Simulation summary

Calculations on TaWV$_{2}$S$_{8}$ [Pmm2] with DFT-HSE06 yield a maximum local spin moment of 1.505 μB.
With EAM (force field), we obtain for Mg$_{6}$Pt$_{2}$Ag [P$\bar{3}$m1] a volume per atom of 19.5 Å³/atom.
With PBEsol+D3(BJ), we obtain for a 2D sheet of ordered GaTe$_{0.5}$Se$_{0.5}$ [P3m1] (thickness of 3 layers) (remark: doubtful) an EA of 3.79 eV.
With r2SCAN+rVV10, we obtain for a neutral silicon vacancy defect in Ni$_{6}$BSi$_{2}$ [P31m] (27-site supercell) a D(E) averaged from about 0.4 eV below to about 0.4 eV above E$_{F}$ of 0.635 states/eV per atom.
With DFT-HSE06, we obtain for the (001) surface of Co2Ni [I41/amd] (5.2 Å film) a theoretical band gap of 0.00 eV.
Calculations on a LuSeO$_{3}$F(0 1 0) slab [P2$_{1}$/m] (film thickness 13.8 Å) with DFT-HSE06 yield an E$_{surf}$ of 0.43 J m-2.
With DFT-r2SCAN, we obtain for Au$_{6}$CuIn$_{2}$ [P4$_{2}$/mnm] a theoretical band gap of 0.00 eV.
With DFT-r2SCAN, we obtain for a MoRu$_{2}$Co(11$\bar{2}$0) slab [P$\bar{6}$m2] (film thickness 8.1 Å) an E$_{surf}$ of 2.53 J m-2.
With rMS-RPBEl, we obtain for Mg3Ru3Ga2B [P-62m] a D(E) averaged from about 0.4 eV below to about 0.4 eV above E$_{F}$ of 0.534 states/eV per atom.
Calculations on La$_{2}$ScGe$_{2}$ [P4/mbm] with DFT-PBEsol yield a D(E) averaged from about 0.4 eV below to about 0.4 eV above E$_{F}$ of 0.847 states/eV per atom.
Calculations on Sc4Mn4SiGe3 [Pm] with DFT-PBEsol (remark: not the ground state) yield a D(E) averaged from about 0.4 eV below to about 0.4 eV above E$_{F}$ of 0.885 states/eV per atom, a spin polarization around the Fermi energy of -22.88 %, a maximum local spin moment of 2.199 μB and an excess enthalpy over a mechanical mixture of Pnma ScMnSi and Pnma ScMnGe of 1.426 meV/atom.
With vdW-DF-C09, we obtain for the neutral gallium self-interstitial in MgZn$_{6}$Ga$_{2}$ [Immm] (27-atom supercell, elemental reference states) (remark: doubtful: it includes the strain energy of another functional's geometry) an E$_{form}$ of 0.29 eV.
With DFT-PBEsol, we obtain for a chlorine atom occupying a fluorine lattice site in titanium trifluoride (TiF$_{3}$) [Pm$\bar{3}$m] (substitution level 1/24) a D(E) averaged from about 0.4 eV below to about 0.4 eV above E$_{F}$ of 0.546 states/eV per atom, a spin polarization around the Fermi energy of 92.30 %, a net spin magnetic moment per cell of 8 μB and a maximum local spin moment of 0.769 μB.
With DFT-PBEsol, we obtain for Au substituting for Cu (11-fold site) in BaCu8P4 [P-1] (1 in 16) a substitution energy E$_{sub}$ of 0.60 eV.
With DFT-PBEsol, we obtain for a Ba$_{2}$PdGe(11$\bar{2}$0) slab [R3m] (film thickness 9.0 Å) a D(E) averaged from about 0.2 eV below to about 0.2 eV above E$_{F}$ of 0.845 states/eV per atom.
Calculations on a silver atom occupying a copper lattice site in CoCuF$_{6}$ [C2/m] (substitution level 1/4) with r2SCAN+rVV10 (remark: doubtful: the cells may be in different spin or electronic states, so their differences needn't come from the stated change) yield a net spin magnetic moment per cell of 16 μB.